DFT-r2SCAN predicts that CrPd₆Y (P4/mmm) (remark: not the ground state) has a density of states within about 0.2 eV of the Fermi level of 0.975 states/eV per atom, a spin polarisation near the Fermi level of 43.67 %, a largest spin moment on one atom of 3.534 μB and an orbital moment of the most magnetic element of 0.003 μB.
DFT-r2SCAN predicts that AgCo₄ (I4/m) (remark: doubtful: it includes the strain energy of another functional's geometry) has a formation energy of 0.3 eV per atom.
DFT-PBEsol gives K₂O₆PoZr (P4/mmm) (P4/mmm order with 67% unlike pairs) a volume of 14 Å³ per atom.
DFT (LDA) predicts that Al₂C₄Ti₃W₃ (P3m1) (-0.8% uniaxial strain along [0001]) has a density of states within about 0.4 eV of the Fermi level of 0.367 states/eV per atom, an energy relative to the unstrained cell of 0.771 meV/atom and a uniaxial stress, positive in tension of -2.608 GPa.